rutile VO2 in P42/mnm, (100) surface, 11.5 Å film by DFT-PBE -> density of states within about 0.2 eV of the Fermi energy 0.457 states/eV per atom, spin polarization near the Fermi level 96.33 %, largest atomic spin magnetic moment 1.301 μB
(0001)-oriented hcp Cu surface, 10.3 Å film by MS2 -> density of states within about 0.2 eV of the Fermi energy 0.356 states/eV per atom
(0001)-oriented AlVO3 surface in R-3, 13.6 Å film by DFT-r2SCAN -> density of states within about 0.2 eV of the Fermi energy 0.483 states/eV per atom, spin polarization near the Fermi level 100 %, largest atomic spin magnetic moment 1.824 μB
Ni3P2Cl2 in C2/m by optB88-vdW -> density of states within about 0.2 eV of the Fermi energy 0.472 states/eV per atom
(010)-oriented MnVB2 surface in Amm2, 9.0 Å film by DFT-PBEsol (remark: doubtful) -> density of states within about 0.2 eV of the Fermi energy 0.948 states/eV per atom, largest atomic spin magnetic moment 0.941 μB
WTa2N3, (10-10) slab, about 9 Å thick (on the ordered crystal's own axes), with As for the outermost N by DFT-PBEsol -> density of states within about 0.2 eV of the Fermi energy 0.423 states/eV per atom
1T-TiTe2, isolated sheet, 5 layers by optB86b-vdW -> density of states within about 0.2 eV of the Fermi energy 0.504 states/eV per atom
vulcanite (CuTe) in Pmmn, isolated sheet, 1 layer by PBEsol+D3(BJ) -> density of states within about 0.2 eV of the Fermi energy 0.316 states/eV per atom
PtPdGeSi in Pmn21, (100) surface, 5.4 Å film by DFT-PBEsol -> density of states within about 0.2 eV of the Fermi energy 0.454 states/eV per atom
(010)-oriented Mo3TiCN surface in Imm2, 6.4 Å film by DFT-PBEsol -> density of states within about 0.2 eV of the Fermi energy 0.646 states/eV per atom
WTa2Si6 in C222 by DFT-PBE -> density of states within about 0.2 eV of the Fermi energy 0.285 states/eV per atom
WNi in P4/mmm, (110) surface, 11.3 Å film by LDA (VWN) (remark: doubtful) -> density of states within about 0.2 eV of the Fermi energy 0.922 states/eV per atom
(001)-oriented anti-rutile Ti2N surface, 7.5 Å film by DFT (LDA) -> density of states within about 0.2 eV of the Fermi energy 0.945 states/eV per atom
hexagonal diamond Sn in P63/mmc by PBE+SOC (remark: doubtful) -> density of states within about 0.2 eV of the Fermi energy 0.046 states/eV per atom
hcp Ag in P63/mmc, (0001) surface, 14.4 Å film by DFT-PBEsol -> density of states within about 0.2 eV of the Fermi energy 0.306 states/eV per atom
(110)-oriented NiSi2 surface in Fm-3m, 9.5 Å film by DFT-PBE -> density of states within about 0.2 eV of the Fermi energy 0.319 states/eV per atom